First-principles data

a pseudomorphic Ta film on Mo(100) was studied in r2SCAN+rVV10, where its film strain from lattice mismatch, own BCC (100) reference (+ = tensile, − = compressive) equals -4.6 %.

pseudomorphic Ta on Pd(110) was studied in r2SCAN+rVV10, where its lattice mismatch strain of the film against fcc (110) at the same volume per atom (positive if the film is stretched) equals -6.3 %.

Within r2SCAN+rVV10, a pseudomorphic Au film on Pd(100) is found to have an ε∥ vs. own fcc (100) (+ tensile, − compressive) of -5.1 %.

Within r2SCAN+rVV10, a pseudomorphic V overlayer on clean TaC(100) is found to have a film strain from lattice mismatch, own BCC (100) reference (+ = tensile, − = compressive) of 5.8 %.